{"formula": "amorphous oxide with a metal composition of In:Ga:Zn = 1:4:1", "case": "O vacancy with one H 3.7 Å away (charge 0; as H on metal; the missing O was bonded to 3 Ga; the metals nearest to the vacant site are Ga at 1.5 Å, Zn at 2.1 Å, Ga at 2.6 Å, Ga at 3.1 Å and In at 4.0 Å)", "xc": "DFT (r2SCAN)", "remark": "not checked against measurements; a learned potential made the glass; this form is never the stable one in HSE06", "rms width of the whole ESR spectrum from In, Ga and H hyperfine coupling [mT]": 49.1, "RMS field spread σ_B of the whole In, Ga and H EPR hyperfine pattern about its center of gravity (largest single-nucleus contribution excluded) [mT]": 7.0, "spin participation ratio (as a fraction of a cell of about 170 atoms)": 0.039}
{"formula": "monoclinic zirconium dioxide", "case": "Fᵢ-Ti(Zr) associate, charge -1, atom: O with 3 Zr at 2.10 to 2.20 Å and 1 Ti at 2.56 Å, 2.6 Å from the defect", "xc": "HSE06 ΔSCF on r2SCAN geometries", "remark": "such values missed their lab check", "O 1s core-level shift relative to the same site in the perfect crystal [eV]": -0.52, "O 1s core-level binding energy shift relative to the average over O sites in the perfect crystal [eV]": -0.27}
{"formula": "NiAl (CsCl prototype), Σ3 (112)[11̄0] symmetric tilt grain boundary, Mo on Ni site", "case": "most compressed Ni substitutional site, solute coverage 1/0.80 nm⁻²", "xc": "DFT (r2SCAN)", "remark": "not checked against measurements", "solute segregation energy, referenced to a substitutional site in bulk NiAl (negative values favour segregation) [eV]": 0.07}
{"formula": "the aqueous cleavage of the B-N bond of B(NH2)2-NHB(NH2)2 (a cluster model of boron nitride) by OH⁻", "case": "3 further explicit waters, etchant at 1 mol/L, associative path", "xc": "LC-ωPBE-D3(BJ)/SMD//B3LYP-D4", "remark": "this method missed its lab check; the change with temperature is unreliable", "log10 of the reaction rate per bond in 1/s from the Eyring equation at 80 °C with 1 M etchant": -4.3}
{"formula": "In-Ga-O in the amorphous phase (In:Ga at. ratio 1:1)", "case": "O atom (of a hydroxyl; neighbours Ga at 1.94 Å (which has 5 O), In at 2.32 Å (6 O), In at 2.59 Å (5 O); H at 0.970 Å; 0.97 Å from the defect) at interstitial H (charge -1; as a hydroxyl; nearest metals Ga at 2.3 Å, Ga at 2.6 Å, In at 2.6 Å, In at 2.9 Å and Ga at 3.1 Å)", "xc": "HSE06 ΔSCF on r2SCAN geometries", "remark": "a learned potential made the glass; metals trap two of the electrons, and in HSE06 such forms are almost never as stable as charge +1; includes a lasting rearrangement of the glass; without the cell's charged background, about 0.2 eV higher per unit of positive charge", "XPS chemical shift ΔE_b of the O 1s level relative to its mean in the defect-free film [eV]": 1.80}
{"formula": "tetragonal ordered In₀.₅Al₀.₅P", "sg": "P4̄m2", "case": "W(In)", "xc": "hybrid DFT (HSE06)", "lowest thermodynamically stable charge state [e]": -1}
{"formula": "α-cristobalite SiO₂(101) slab bearing 4.9 single silanols (≡Si-OH) per square nanometer of surface", "case": "band of the antisymmetric C-H stretch of CH3 bonded to Al (4 modes per cell) at the reacting site after the step O-SiMe3* + AlMe3 → O-AlMe2* + SiMe4 (earlier: SiMe3(NMe2) binds at O-H and loses NMe2 as HNMe2), 1.6 nm² surface cell", "xc": "DFT (PBEsol)", "remark": "such values missed their lab check in r2SCAN+rVV10; the product may have lower forms", "intensity-weighted average harmonic wavenumber [cm-1]": 3005}
{"formula": "OH on Se's site in free-standing monolayer WSe2 (2H) under 2% biaxial compression", "xc": "rev-vdW-DF2", "remark": "a lower bound, as the guest's own compounds aren't counted; not checked against measurements", "E_f(q=0) under W-rich conditions with O and H from O₂ and H₂ gas, respectively [eV]": -1.40, "E_f(q=0) under Se-rich conditions with O and H from O₂ and H₂ gas, respectively [eV]": -0.68}
{"formula": "a C dangling bond (backed by three Si) with added S near the interface of SiO2 on the polar faces of 4H-SiC", "case": "1.0 Å into the 4H-SiC from interface 2, the C face, (000-1), of 4H-SiC against SiO2", "xc": "TASK", "remark": "one site in one model; shallow levels aren't counted; a lower structure may be missing", "thermodynamically stable charge state with E_F at the 4H-SiC valence band maximum [e]": 1, "stable charge state at the CBM of 4H-SiC [e]": -1}
{"formula": "sapphire (aluminum oxide)", "case": "Tc(Al), charge -1, spin 1/2, about C3 symmetry, nucleus: O with 3 Al at 1.79 to 1.92 Å and 1 Tc at 2.07 Å, 2.07 Å from the atom with the most spin, mean of 3 alike", "xc": "r2SCAN on HSE06 geometries", "¹⁷O quadrupole coupling constant [MHz]": 2.09, "net unpaired spin inside the atomic Voronoi polyhedron [electrons]": 0.027}
{"formula": "formation of Ni(CH₂CHCH₂)(N(CH₃)₂) and SiH₃CH₂CHCH₂ from Ni(CH₂CHCH₂)₂ and SiH₃N(CH₃)₂ by gas-phase ligand exchange", "xc": "transition-state theory with Eckart tunneling on r2SCAN-D4//ωB97X-D3(BJ) (ωB97X-V for some structures)", "remark": "not checked against measurements; another path may be far faster", "log₁₀ of the rate coefficient in cm³ molecule⁻¹ s⁻¹ at 100 °C in the high-pressure limit": -33.5, "log₁₀ of the rate coefficient in cm³ molecule⁻¹ s⁻¹ at 200 °C in the high-pressure limit": -29.9, "log₁₀ of the rate coefficient in cm³ molecule⁻¹ s⁻¹ at 300 °C in the high-pressure limit": -27.5, "log₁₀ of the rate coefficient in cm³ molecule⁻¹ s⁻¹ at 400 °C in the high-pressure limit": -25.8}
{"formula": "Ga-Zn-O in the amorphous phase (Ga:Zn at. ratio 1:2)", "case": "Zn atom (bonded to 4 O; 3.53 Å from the defect) at an O vacancy (charge 0; the missing O was bonded to 1 Ga and 2 Zn; nearest metals Zn at 1.3 Å, Ga at 1.6 Å, Zn at 1.7 Å, Zn at 3.4 Å and Ga at 3.5 Å)", "xc": "DFT (r2SCAN)", "remark": "such values missed their lab check; a learned potential made the glass", "⁶⁷Zn C_Q [MHz]": 17.1, "EFG asymmetry parameter η": 0.88}
{"formula": "transition state of the gas-phase ligand exchange SiH3N(CH3)2 + SiH(CH3)3 → SiH4 + Si(CH3)3(N(CH3)2)", "case": "singlet reaction channel", "xc": "ωB97X-D3(BJ)", "imaginary frequency magnitude [cm-1]": 181, "interatomic distance of the additional Si···Si contact between the reactants [Å]": 2.87, "Mayer bond order for the extra Si-Si bond linking the two reactants": 0.16, "q_Hirshfeld (first reactant fragment) [e]": 0.11}
{"formula": "tetragonal hafnium silicate (HfSiO₄)", "sg": "I4₁/amd", "case": "Co(Hf), charge -3, spin 1, about C2v symmetry, nucleus: Co with 6 O at 2.15 to 2.28 Å, part of the defect and with the most spin", "xc": "r2SCAN on HSE06 geometries", "remark": "transition-metal guests' couplings missed their lab check; the orbital term is left out, and may be large; in a test radical the isotropic part was over 25% off the all-electron value", "isotropic hyperfine coupling constant of ⁵⁹Co [MHz]": -184, "b(⁵⁹Co) (defined by A_∥ = a + 2b) [MHz]": 13.0}
{"formula": "single interstitial Pd atom in a-Ru₈₀P₂₀", "case": "starting positions at the largest voids, after relaxation, mean over sites", "xc": "PBEsol on r2SCAN geometries", "remark": "not checked against measurements; a learned potential made the glass", "heat of solution relative to bulk Pd [eV]": 0.82}
{"formula": "Ga-Zn-O in the amorphous phase (Ga:Zn at. ratio 5:1)", "case": "O atom (bonded to 3 Ga at 1.87 to 1.91 Å), pristine structure from quench run 4", "xc": "r2SCAN with semicore states", "remark": "such values missed their lab check; a learned potential made the glass", "NQCC C_Q for ¹⁷O [MHz]": 5.67}
{"formula": "W(110) clean surface", "case": "reaction OH* → O* + H* (ligand's decomposition on a metal; following H2O → OH* + H), 1.13 nm² supercell", "xc": "rev-vdW-DF2//r2SCAN+rVV10", "remark": "not checked against measurements", "E_a [eV]": 0.55, "reverse activation energy [eV]": 1.77}
{"formula": "amorphous ZrF₄ (a-ZrF₄)", "case": "reaction ZrBr2* + 2 F* → Zr vacancy + ZrF2Br2(g) at a top Zr atom (originally bonded to 6 F), 1.39 nm² supercell", "xc": "ωB97M-V//r2SCAN+rVV10", "remark": "not checked against measurements; one site of one small amorphous model", "desorption energy (E_des) of the etch product [eV]": 2.44}
{"formula": "an O vacancy near the interface of Hf0.5Zr0.5O2/SiO2 on Si(001)", "case": "2.6 Å into the amorphous SiO2 from interface 4, the lower (001) face of Si against SiO2, at a site bonded to 2 Si", "xc": "HISS", "remark": "one site in one model; includes a wider rearrangement of the stack; not converged with the cell's size; the same calculation in HSE06 missed its lab check", "E_t − E_v (+2/0), Si [eV]": 0.16}
{"formula": "hydroxylated hexagonal La2O3(0001), with 10.0 OH per nm²", "case": "reaction O-AlCl2* + H2O → O-AlCl(OH)* + HCl (co-reactant's ligand exchange; following O-H* + AlCl3 → O-AlCl2* + HCl; the grafted Al is bonded to one O and one OH of the surface), 1.20 nm² cell", "xc": "RPBE//r2SCAN+rVV10", "remark": "not checked against measurements", "reactant adsorption energy (negative if bound) [eV]": -0.27}
{"formula": "B-niobium(V) oxide", "case": "Br(O), 4e site, 2-fold Nb coordination, ⟨d⟩ = 1.93 Å", "xc": "DFT (r2SCAN)", "number of unpaired electrons (q = +7)": 0.0, "number of unpaired electrons (q = +1)": 0.0, "number of unpaired electrons (q = 0)": 1}
{"formula": "gas-phase ligand exchange Sc(Me-amd)Cp2 + SiH3N(CH3)2 → Sc(N(CH3)2)Cp2 + SiH3N(C(CH3)(NCH3))(CH3)", "case": "Me-amd: N,N'-dimethylacetamidinate", "xc": "r2SCAN-D4//ωB97X-D3(BJ)", "remark": "not checked against measurements", "reaction enthalpy ΔH_r (298 K) [kJ/mol]": 109.1}
{"formula": "hydroxylated wurtzite ZnO(0001), with 5.6 bridging OH per nm²", "case": "C atom (in C8H21N2Sn; bonded to 3 C and Sn) of the adsorbed product of the step O-H* + Sn(tBu)(NMe2)3 → O-Sn(tBu)(NMe2)2* + HNMe2, coverage 0.92 per nm²", "xc": "HSE06 ΔSCF on r2SCAN+rVV10 geometries", "remark": "not checked against measurements; the slab has an unscreened polarization field; the product may have lower forms", "core-level C 1s binding-energy shift (relative to C bonded to 3 C and Sn in gaseous Sn(tBu)(NMe2)3) [eV]": -2.15}
{"formula": "polar Pca2₁ phase of ZrO₂ with 3.12 cat.% Y and H on 1.56% of anion sites", "case": "stress-free, Zr₃₁YO₆₃H SQS supercell, one configuration", "xc": "DFT-LDA", "remark": "not checked against measurements", "direction-averaged optical permittivity": 5.48}